DFT results

Within DD-PBE0 on HSE06 geometries, a nearest-neighbor La(Hf)–H(i) pair in ordered Hf0.5Zr0.5O2 [Pc, no. 7] (polar orthorhombic phase, Hf and Zr in alternate (001) planes, charge -1, spin 1/2, about C1 symmetry, nucleus: Zr with 7 O at 2.03 to 2.30 Å, 3.53 Å from the atom with the most spin) (remark: hardly checked against measurements for such a metal; this charge is never the stable one; much of the isotropic part may be the PAW potential's error; the isotropic part is numerically unsure by about 3 MHz; the orbital term is left out, and may be large; the isotropic part lacks core polarization) is found to have an isotropic component of the ⁹¹Zr hyperfine tensor of -11.3 MHz.
Within PBEsol on HSE06 geometries, a nearest-neighbor Cl(O)–N(O) pair in baddeleyite (ZrO2) (charge -1, spin 1/2, on the O site with 4 Zr at a mean 2.21 Å and the O site with 3 Zr at a mean 2.09 Å, about C1 symmetry, nucleus: Zr with 7 O at 2.04 to 2.31 Å, 3.27 Å from the atom with the most spin) (remark: hardly checked against measurements for such a metal; much of the isotropic part may be the PAW potential's error; the isotropic part is numerically unsure by about 3 MHz; the orbital term is left out, and may be large; the isotropic part lacks core polarization) is found to have an isotropic component of the ⁹¹Zr hyperfine tensor of 4.08 MHz.